D019 NbCo₃(0001) surface, 8.3 Å thick film; RPBE; density of states N(E) averaged over approximately E_F ± 0.2 eV: 1.734 states/eV per atom
PtPd(100) surface [C2/m, No. 12], 13.7 Å thick film; PBEsol; density of states N(E) averaged over approximately E_F ± 0.2 eV: 2.148 states/eV per atom
NbWO₄, (100)-oriented film, thickness ≈ 11 Å, indexed as {110} in the underlying tetragonal cell, Se substituted for the outermost O; r2SCAN; density of states N(E) averaged over approximately E_F ± 0.2 eV: 0.508 states/eV per atom
InBAs2 [R3m]; LDA; density of states N(E) averaged over approximately E_F ± 0.2 eV: 0.129 states/eV per atom
Mn₃Ir, (0001)-oriented film, thickness ≈ 8 Å; PW91; density of states N(E) averaged over approximately E_F ± 0.2 eV: 1.207 states/eV per atom
W₂Ni₃Si(101̄0) surface [P6₃/mmc, No. 194], 12.3 Å thick film; PBEsol; density of states N(E) averaged over approximately E_F ± 0.2 eV: 1.127 states/eV per atom
WRuO₄(100) surface [Cmmm, No. 65], 10.2 Å thick film; PBE; density of states N(E) averaged over approximately E_F ± 0.2 eV: 0.646 states/eV per atom
HfZr₂MoC₄(010) surface [Cm, No. 8], 8.1 Å thick film; PBE; density of states N(E) averaged over approximately E_F ± 0.2 eV: 0.345 states/eV per atom